Q: What does DFT (LDA) give for the (001) surface of Sc2TiNbGe2 (P-4m2) (14.6 Å film)?
A: The near-Fermi-level density of states (DOS, window half-width ≈ 0.2 eV) is 0.700 states/eV per atom.

Q: What does DFT-PBEsol give for a monoclinic Sc3SbSe2(010) slab (C2/c) (17.6 Å film)?
A: The near-Fermi-level density of states (DOS, window half-width ≈ 0.2 eV) is 0.576 states/eV per atom.

Q: What does DFT-HSE06 give for a tetragonal GdPtSi(110) slab (I4_1md) (4.3 Å film)?
A: The near-Fermi-level density of states (DOS, window half-width ≈ 0.2 eV) is 0.508 states/eV per atom, the spin polarisation near the Fermi level is 56.75 % and the largest single-site spin moment (m_max) is 7.192 μB.

Q: What does DFT-HSE06 give for an orthorhombic NiAuSn2(100) slab (Pmmn) (3.8 Å film)?
A: The near-Fermi-level density of states (DOS, window half-width ≈ 0.2 eV) is 0.520 states/eV per atom.

Q: What does DFT-r2SCAN give for an orthorhombic Rh3GeBi2(100) slab (Cmc2_1) (17.4 Å film)?
A: The near-Fermi-level density of states (DOS, window half-width ≈ 0.2 eV) is 0.583 states/eV per atom.

Q: What does DFT-HSE06 give for a thin (010)-oriented layer of MnPdTe4 (about 8 Å thick ({11-20} on the underlying hexagonal axes), with Ni for the outermost Mn) (remark: doubtful)?
A: The near-Fermi-level density of states (DOS, window half-width ≈ 0.2 eV) is 0.326 states/eV per atom.

Q: What does WC give for a cubic Co3Al(110) slab (Fm-3m) (4.0 Å film)?
A: The near-Fermi-level density of states (DOS, window half-width ≈ 0.2 eV) is 1.183 states/eV per atom, the spin polarisation near the Fermi level is -54.29 % and the largest single-site spin moment (m_max) is 1.727 μB.

Task: estimate the r2SCAN+rVV10 result for a tetragonal PtNi2CuAl4(110) slab (P4mm) (4.1 Å film).
Answer: near-Fermi-level density of states (DOS, window half-width ≈ 0.2 eV) 0.371 states/eV per atom

Task: estimate the HSEsol result for hcp Al (P63/mmc).
Answer: near-Fermi-level density of states (DOS, window half-width ≈ 0.2 eV) 0.366 states/eV per atom and Fermi-surface average of vF 16.56 10⁵ m/s

Task: estimate the DFT-HSE06 result for a (100) film of Y8Ti (about 10 Å thick ({110} on the underlying cubic axes)).
Answer: near-Fermi-level density of states (DOS, window half-width ≈ 0.2 eV) 1.236 states/eV per atom

Task: estimate the DFT-r2SCAN result for a tetragonal CuGa2Te4(101) slab (I-42m) (10.3 Å film).
Answer: near-Fermi-level density of states (DOS, window half-width ≈ 0.2 eV) 0.650 states/eV per atom

Q: What does DFT-r2SCAN give for a monoclinic ZrTiN(001) slab (C2/m) (9.9 Å film)?
A: The near-Fermi-level density of states (DOS, window half-width ≈ 0.2 eV) is 0.864 states/eV per atom.